Simulation summary

Formula & Symmetry & Case & Method & Remark & Energy of substitution [eV] \\
\hline
Ga$_{4}$Al$_{3}$P$_{7}$ & R3 & As$_{\mathrm{P}}$ defect (site 3 of 3), on 1 of 21 sublattice sites & LDA & doubtful: it includes the strain energy of another functional's geometry & 0.24 \\
Zn4SSeTe2 & R3m, No. 160 & Cl(Se) defect (site 2 of 2), on 1 of 6 sublattice sites & PBEsol & - & 1.07 \\